Crystal  Functional  Remark  ΔEf [eV]
lone Sn in HfO2 at Δμ(O) = −1 eV  HSE06  Fermi level 2 eV below the conduction edge  0.587